crystal  system  method  remark  result
a-SiN:H with 20 at.% H (Si44N62H26 model)  reaction Si-N + H2 → Si-H + H-N of one molecule with one Si-N bond, at one 1.8 Å bond picked as typical, with the attacked Si bonded to 4 N, and the leaving N to 3 Si at angles of 113° and 140° to the bond  PBE0-D3(BJ) on r²SCAN+rVV10 geometries  barely checked against measurements; the glass is a bond-switching model; probably about 0.2 eV too low, to judge by coupled cluster on molecules  transition-state energy (relative to the free gas and the empty glass) 2.34 eV; activation barrier (from the molecule's lowest state beside the bond) 2.34 eV
bare W(110) surface  reaction MoCp2H2 → MoH(C5H5)2* + H* (MoCp2H2 = bis(cyclopentadienyl)dihydridomolybdenum) at a full inhibitor layer of (dimethylamino)trimethylsilane (bound by SiMe3(NMe2) → SiC5H14N* + ½ H2; 2.0 per nm²), 1.48 nm² cell  rev-vdW-DF2//r²SCAN+rVV10  not checked against measurements; the inhibitors move aside, over an unknown barrier; the top may be a constrained point on the way into the layer  transition-state energy (relative to the separated reactants) 0.51 eV; shift of the transition-state energy by the inhibitor (inhibited less uninhibited surface, each at its best site) 4.98 eV
amorphous SiO2 of ordinary density, built by bond switching  reaction Si-O + NH3 → Si-NH2 + H-O of one molecule with one Si-O bond, at one 1.61 Å bond picked as typical, with the attacked Si bonded to 4 O, and the leaving O to 2 Si at an angle of 132° to the bond  PBE0-D3(BJ) on r²SCAN+rVV10 geometries  barely checked against measurements; the glass is a bond-switching model; probably about 0.2 eV too low, to judge by coupled cluster on molecules; the attacked bond doesn't fully break  transition-state energy (relative to the free gas and the empty glass) 1.79 eV; activation barrier (from the molecule's lowest state beside the bond) 2.03 eV
a-Si3N4 slab terminated by NH2 (4.3 nm⁻²) and NH (4.3 nm⁻²)  reaction [C5H7O2]* + RuCp2 → C5H5* + [C5H7O2]Ru(C5H5) (RuCp2 = bis(cyclopentadienyl)ruthenium) at a full inhibitor layer of acetylacetone (enol) (bound by Hacac + NH2* → C5H7O2* + NH3; 3.4 per nm²), less one molecule per cell,, 1.16 nm² cell  r²SCAN+rVV10  not checked against measurements; from a constrained structure, not a true saddle; its edge-sharing tetrahedra may be unusually reactive; one patch of a glass that a learned potential made; the slab has a lower form  transition-state energy (relative to the separated reactants) 5.05 eV; activation barrier (from the adsorbed state) 5.79 eV
porous organosilicate glass (SiCOH) with two methyl groups to three Si (modelled as Si27C18O45H54)  reaction Si-CH3 + H2O → Si-OH + CH4 of one molecule with one Si-CH3 bond, lowest found in a search over such bonds  r²SCAN on r²SCAN+rVV10 geometries  barely checked against measurements; the glass is a bond-switching model; probably about 0.2 eV too low, to judge by coupled cluster on molecules; includes a lasting rearrangement of the glass  transition-state energy (relative to the free gas and the empty glass) 1.70 eV
bare Ru(0001) surface  reaction RuO4 → RuO3* + O* at a full inhibitor layer of benzotriazole (bound by benzotriazole → C6H5N3*; 1.9 per nm²), less one molecule per cell,, 1.57 nm² cell  rev-vdW-DF2//r²SCAN+rVV10  not checked against measurements; from a constrained structure, not a true saddle  transition-state energy (relative to the separated reactants) -4.48 eV; shift of the transition-state energy by the inhibitor (inhibited less uninhibited surface, each at its best site) 0.06 eV
five-coordinate site of ScF3(100)  ligand transfer F* + BCl3 → Cl* + BFCl2, which hands Cl to a top Sc atom (originally bonded to 5 F), 1.62 nm² cell  RPBE//r²SCAN+rVV10  r2SCAN+rVV10 missed its lab check on barriers; a higher saddle may lie on the way; a lower path may exist; the saddle covers only a later part of the step  transition-state energy (relative to the separated reactants) 0.26 eV
bare TiN(100) surface  reaction Mo(cht)(CO)3 → C10H7MoO3* + H* (by C-H scission, on the surface's metal atoms; Mo(cht)(CO)3 = tricarbonyl(cycloheptatriene)molybdenum) at a full inhibitor layer of butylphosphonic acid (bound by BuPO3H2 → PC4H10O3* + ½ H2; 5.6 per nm²), 1.78 nm² cell  optB88-vdW//r²SCAN+rVV10  not checked against measurements; a surface atom is drawn up, over an unknown barrier; from a constrained structure, not a true saddle; its electronic state is in doubt  transition-state energy (relative to the separated reactants) 9.32 eV; activation barrier (from the adsorbed state) 9.89 eV; shift of the transition-state energy by the inhibitor (inhibited less uninhibited surface, each at its best site) 9.77 eV
amorphous Al2O3 film surface with an areal OH density of 7.2/nm²  reaction O-[C3H9Si]* + MoO2Cl2 → O-MoOCl2(O[C3H9Si])* at a full inhibitor layer of hexamethyldisilazane (bound by SiMe3(NHSiMe3) + H* → SiC3H9* + SiC3H11N; 2.7 per nm²), 1.11 nm² cell  ωB97M-V//r²SCAN+rVV10  not checked against measurements; one patch of a glass that a learned potential made; the slab has a lower form  transition-state energy (relative to the separated reactants) 0.86 eV; activation barrier (from the adsorbed state) 1.48 eV; reaction energy (from the separated reactants to the adsorbed products) -0.47 eV
amorphous HfO2 film surface with an areal OH density of 6.7/nm²  reaction Ru(tmm)(CO)3 → Ru(tmm)(CO)2* + CO (Ru(tmm)(CO)3 = tricarbonyl(trimethylenemethane)ruthenium) at a full inhibitor layer of aniline (bound by aniline + OH* → C6H6N* + H2O; 4.2 per nm²), 1.19 nm² cell  ωB97M-V//r²SCAN+rVV10  not checked against measurements; a surface atom is drawn up, over an unknown barrier; from a constrained structure, not a true saddle; one patch of a glass that a learned potential made  transition-state energy (relative to the separated reactants) 2.77 eV; activation barrier (from the adsorbed state) 3.30 eV; shift of the transition-state energy by the inhibitor (inhibited less uninhibited surface, each at its best site) 2.06 eV
bare Cu(111) surface  reaction Hf(NMe2)4 → Hf(NMe2)3* + NMe2* (Hf(NMe2)4 = tetrakis(dimethylamido)hafnium) at a full inhibitor layer of benzotriazole (bound by benzotriazole → C6H4N3* + ½ H2; 4.7 per nm²), less one molecule per cell,, 1.48 nm² cell  r²SCAN+rVV10  not checked against measurements; from a constrained structure, not a true saddle; the inhibitors move aside, over an unknown barrier  transition-state energy (relative to the separated reactants) 2.27 eV; activation barrier (from the adsorbed state) 2.92 eV
Si28B6P4O75 glass (a borophosphosilicate with Si, B and P in the atomic proportions 14:3:2)  reaction B-O + H2 → B-H + H-O of one molecule with one B-O bond, at one 1.36 Å bond picked for a low product, with the attacked B bonded to 3 O, and the leaving O to 1 B and 1 Si at an angle of 149° to the bond  r²SCAN+rVV10  barely checked against measurements; the glass is a bond-switching model; probably about 0.2 eV too low, to judge by coupled cluster on molecules  transition-state energy (relative to the free gas and the empty glass) 2.06 eV; activation barrier (from the molecule's lowest state beside the bond) 2.16 eV
amorphous TiO2 film surface with an areal OH density of 4.1/nm²  reaction O-H* + Ti(NMe2)4 → O-Ti(NMe2)3* + HNMe2 (Ti(NMe2)4 = tetrakis(dimethylamido)titanium) at a full inhibitor layer of bis(dimethylamino)dimethylsilane (bound by SiMe2(NMe2)2 + H* → SiC4H12N* + C2H7N; 2.0 per nm²), 1.46 nm² cell  r²SCAN+rVV10  not checked against measurements; one patch of a glass that a learned potential made  transition-state energy (relative to the separated reactants) -0.51 eV; activation barrier (from the adsorbed state) 0.36 eV; reaction energy (from the separated reactants to the adsorbed products) -0.83 eV; reaction energy (from the separated reactants to the separated products) -0.89 eV
amorphous Ta2O5 film surface with an areal OH density of 4.7/nm²  reaction O-[C4H12NSi]* + Ru(EtCp)2 → O-Ru(EtCp)* + [C4H12NSi]EtCp (Ru(EtCp)2 = bis(ethylcyclopentadienyl)ruthenium) at a full inhibitor layer of bis(dimethylamino)dimethylsilane (bound by SiMe2(NMe2)2 + H* → SiC4H12N* + C2H7N; 3.1 per nm²), less one molecule per cell,, 1.27 nm² cell  r²SCAN+rVV10  not checked against measurements; from a constrained structure, not a true saddle; one patch of a glass that a learned potential made; the slab has a lower form  transition-state energy (relative to the separated reactants) 4.22 eV; activation barrier (from the adsorbed state) 4.97 eV
bare Pt(111) surface  reaction [C6H7N]* + Ru(tmm)(CO)3 → [C6H7N]Ru(tmm)(CO)2* + CO (Ru(tmm)(CO)3 = tricarbonyl(trimethylenemethane)ruthenium) at a full inhibitor layer of aniline (bound by aniline → aniline*; 1.8 per nm²), 1.67 nm² cell  rev-vdW-DF2//r²SCAN+rVV10  not checked against measurements; a spectator ligand has slipped on or left its metal; an unconfirmed saddle  transition-state energy (relative to the separated reactants) 0.01 eV; activation barrier (from the adsorbed state) 0.58 eV
vitreous InGaZnO4  reaction In-O + H2O → In-OH + H-O of one molecule with one In-O bond, mean over 3 typical bonds  r²SCAN+rVV10  barely checked against measurements; a learned potential made the glass; probably about 0.2 eV too low, to judge by coupled cluster on molecules; the search is unsure in glasses with a metal; at some sites the attacked bond doesn't fully break; a higher saddle may lie on the way; at some sites a higher saddle may lie on the way  transition-state energy (relative to the free gas and the empty glass) 1.13 eV